Crystal	Space group	System	Theory	Remark	Result
(100) BeHgZnS3 surface	Imm2	7.4 Å thin film	r2SCAN+SOC	-	electron affinity 3.99 eV
ordered RbCl0.8I0.2	C2/m	-	GGA-PBEsol	-	E_form -1.92 eV per atom
WIr	-	(110) film, about 8 Å thick, with Pt for the outermost Ir	HSE06	-	work function Φ 4.62 eV
delafossite CuAlO2	R-3m	-	HSE06	-	computed largest energy gap near the Fermi level 3.476 eV; computed electronic gap between occupied and empty levels 3.476 eV
K2PbHfSe4	P2/m	neutral K vacancy (site 1 of 2), 32-atom cell, from the pure elements	r2SCAN+rVV10	-	defect formation energy 2.60 eV
Ti2PtPd	Cmmm	-	BEEF-vdW	-	average DOS within approximately ±0.4 eV of the Fermi level 1.134 states/eV per atom
RbAuS2	Cmcm	-	GGA-PBEsol	-	Debye temperature ΘD from the average sound velocity 134.4 K
rock-salt SrS	Fm-3m	(001) surface, 17.9 Å film	r²SCAN	-	surface formation energy 0.46 J/m2
AgFeI4	I-4	neutral Ag vacancy, 30-atom cell	HSE06	not the ground state; doubtful	computed largest energy gap near the Fermi level 1.429 eV
CoCu2Al4	R-3m	(11-20) surface, 5.5 Å film	GGA-PBEsol	-	work function Φ 4.35 eV
ilmenite-type NaMnCl3	-	iron-for-manganese substitution (Fe_Mn), sublattice concentration 1/6	r2SCAN+rVV10	-	computed largest energy gap near the Fermi level 1.217 eV; computed electronic gap between occupied and empty levels 0.909 eV
LiYI4	P2/m	sheet, 2L	r2SCAN+D3(BJ)	-	computed Eg 2.64 eV
W6Mo	Fmmm	-	r²SCAN	-	E_form 0.00 eV per atom
Fe13Ge3	Pm-3m	-	MS1	-	average DOS within approximately ±0.4 eV of the Fermi level 0.794 states/eV per atom; spin polarization near the Fermi level -22.05 %; maximum atom-resolved spin moment 2.481 μB
Hf9In2Al	P4/mmm	-	HSEsol	-	average DOS within approximately ±0.4 eV of the Fermi level 0.656 states/eV per atom
(010) SrMg2O3 surface	Immm	8.3 Å thin film	PBEsol+D3	-	computed direct gap Eg,dir 2.930 eV